Computed values

Formula, Symmetry, System, Method, gap in the paramagnetic DMFT spectral function [eV], Largest long-lived local moment along one axis in paramagnetic DMFT [Bohr magnetons], Largest instantaneous local magnetic moment along one axis from DMFT [Bohr magnetons]
LaMnSiF, P4/nmm, "double counting: fixed, kelvin: 600", "PBEsol+DMFT at 600 K with a fixed double counting, paramagnetic", 0.0, 3.1, 3.35